Simulation summary

When a single Rh adatom at an A step (with a square microfacet), with Ag in every second site of its edge, of Rh(111) is calculated with transition-state theory on r2SCAN+rVV10 with PBEsol's prefactor (remark: this method missed its lab check on barriers; the adatom is metastable, as it's lower once it enters or rearranges the surface; the slab's magnetism may be an artefact; the added element's arrangement is assumed), the intralayer hop rate per path on the terrace, 25 °C is 4.5e+07 s⁻¹, the intralayer hop rate per path on the terrace, 100 °C is 4.1e+08 s⁻¹, the intralayer hop rate per path on the terrace, 250 °C is 4.9e+09 s⁻¹ and the intralayer hop rate per path on the terrace, 400 °C is 2e+10 s⁻¹.
When stepped Cu(100) with a single Cu adatom and a close-packed step having Ni at every second edge position is calculated with transition-state theory on r2SCAN+rVV10 (remark: this method missed its lab check on barriers; the added element's arrangement is assumed), the intralayer hop rate per path on the terrace, 25 °C is 93 s⁻¹, the intralayer hop rate per path on the terrace, 100 °C is 13000 s⁻¹, the intralayer hop rate per path on the terrace, 250 °C is 3.4e+06 s⁻¹ and the intralayer hop rate per path on the terrace, 400 °C is 7.6e+07 s⁻¹.